First-principles data

PET-OMat-S (machine-learned potential) run on Ni5Pt7 (Pmm2) finished: softest optical mode frequency at q = 0 (negative if unstable) = 64.85 cm⁻¹
GGA-PBEsol run on SrPbCr2O8 (I-4m2) (remark: doubtful: two programs disagree under PBEsol) finished: softest optical mode frequency at q = 0 (negative if unstable) = 47.28 cm⁻¹
GGA-PBEsol run on HgAg2SiS3Te (Cm) finished: softest optical mode frequency at q = 0 (negative if unstable) = 20.57 cm⁻¹
PET-OMat-S (machine-learned potential) run on PtFe2CoNi (P4mm) finished: softest optical mode frequency at q = 0 (negative if unstable) = 56.00 cm⁻¹
GGA-PBEsol run on δ-TiH2 (Fm-3m), +2% axial strain in the [110] direction finished: softest optical mode frequency at q = 0 (negative if unstable) = 1137 cm⁻¹
GGA-PBEsol run on InRu2Pa (Fm-3m) finished: softest optical mode frequency at q = 0 (negative if unstable) = 98.05 cm⁻¹
GGA-PBEsol run on Mg2ScVO6 (R3) finished: softest optical mode frequency at q = 0 (negative if unstable) = 211.7 cm⁻¹, average high-frequency dielectric constant = 5.172, n_avg (long-wavelength limit, mean over directions) = 2.274, birefringence Δn (ne − no) = -0.194
MACE-MPA-0 (machine-learned potential) run on NbFeBa2O6 (P4/mmm), initial space group P4/mmm finished: softest optical mode frequency at q = 0 (negative if unstable) = -112.8 cm⁻¹
PET-OMAD-S (machine-learned potential) run on SrAsP (Pna21) finished: softest optical mode frequency at q = 0 (negative if unstable) = 15.49 cm⁻¹
GGA-PBEsol run on Sr2Pd3ZnGa4 (P-4m2) finished: softest optical mode frequency at q = 0 (negative if unstable) = 33.49 cm⁻¹
MACE-MPA-0 (machine-learned potential) run on PtHfO4 (I41md) finished: softest optical mode frequency at q = 0 (negative if unstable) = 82.68 cm⁻¹
optB88-vdW run on Pt2Hf3Mg (P4/mmm) finished: softest optical mode frequency at q = 0 (negative if unstable) = 57.92 cm⁻¹
MACE-MPA-0 (machine-learned potential) run on Ga6Mn5 (Immm) finished: softest optical mode frequency at q = 0 (negative if unstable) = 73.15 cm⁻¹
HSE06+D3(BJ) run on C5H4Cl2OS2 (C2/c) finished: softest optical mode frequency at q = 0 (negative if unstable) = 50.12 cm⁻¹
SevenNet-0 (machine-learned potential) run on ZnCd5SSe5 (P3m1) finished: softest optical mode frequency at q = 0 (negative if unstable) = 21.33 cm⁻¹
GGA-PBEsol run on ZnS (P3m1), P = 2 GPa finished: softest optical mode frequency at q = 0 (negative if unstable) = 12.81 cm⁻¹
GGA-PBEsol run on MgNa2SnS4 (P-42m) finished: softest optical mode frequency at q = 0 (negative if unstable) = 73.45 cm⁻¹
PET-OMat-S (machine-learned potential) run on SnSr3Te4 (Pmm2) finished: softest optical mode frequency at q = 0 (negative if unstable) = 30.20 cm⁻¹
MACE-MPA-0 (machine-learned potential) run on SnNb2 (P63/mmc) finished: softest optical mode frequency at q = 0 (negative if unstable) = -64.91 cm⁻¹
ADP (force field) run on CuTa (R-3m) (remark: doubtful: it relaxed to a cell whose proportions differ from the given one's by over 8%) finished: softest optical mode frequency at q = 0 (negative if unstable) = 142.9 cm⁻¹
PET-OMat-S (machine-learned potential) run on FeNaK2Br6 (Fm-3m) (remark: not the ground state) finished: softest optical mode frequency at q = 0 (negative if unstable) = -38.99 cm⁻¹
PET-MAD-S 1.6+D3(BJ) (machine-learned potential) run on AsCl3 (R-3) finished: softest optical mode frequency at q = 0 (negative if unstable) = 32.54 cm⁻¹
SevenNet-0 (machine-learned potential) run on ScMgNO (Pbcm) finished: softest optical mode frequency at q = 0 (negative if unstable) = 109.4 cm⁻¹
HSE06 hybrid DFT run on SnRhZrLi (F-43m) finished: softest optical mode frequency at q = 0 (negative if unstable) = 173.8 cm⁻¹
rev-vdW-DF2 run on ordered HfS0.5Se1.5 (P3m1) finished: softest optical mode frequency at q = 0 (negative if unstable) = 22.38 cm⁻¹
GGA-PBEsol run on MnAg2I6 (Fm-3m) finished: softest optical mode frequency at q = 0 (negative if unstable) = -90.30 cm⁻¹
EAM (force field) run on Ni4Co3Fe3 (P3m1) finished: softest optical mode frequency at q = 0 (negative if unstable) = 33.25 cm⁻¹
DFT-LDA run on rhombohedral As, -2% axial strain in the [1-100] direction finished: softest optical mode frequency at q = 0 (negative if unstable) = 159.8 cm⁻¹
DFT-LDA run on ordered In0.5Ga0.5Cl3 (C2) finished: softest optical mode frequency at q = 0 (negative if unstable) = 70.40 cm⁻¹
GGA-PBEsol run on Ag2BeGeO4 (I-4) finished: softest optical mode frequency at q = 0 (negative if unstable) = 53.53 cm⁻¹
PET-OMat-S (machine-learned potential) run on Pd2Ni2Pt4Zn (Imm2) finished: softest optical mode frequency at q = 0 (negative if unstable) = 86.29 cm⁻¹
PET-MAD-S 1.6 (machine-learned potential) run on Na5HF4 (C2/m) finished: softest optical mode frequency at q = 0 (negative if unstable) = 128.2 cm⁻¹